DFT results

[r2SCAN] yttrium(III) sulfate (R3̄c): effective LO phonon energy ħω_LO = 63 meV